Calculated properties

| crystal | symmetry | method | result |
|---|---|---|---|
| CuCaSbF | P4/nmm, No. 129 | DFT (PBEsol) | phonon-limited resistivity at 300 K along the best direction 23.53 μΩ cm; ratio of the highest to the lowest resistivity by direction 174.06; phonon-limited resistivity at 77 K by Ziman's formula 7.82 μΩ cm; rise of the phonon-limited resistivity with temperature at 300 K 0.34 % per K; Drude lifetime of the electrons at 300 K 7.6 fs; plasma energy in PBEsol 4.27 eV |
| Ca2Si | Fm-3m, No. 225 | r2SCAN, Reuss's bound at 300 K | Reuss bulk modulus at 300 K by r2SCAN 37 GPa |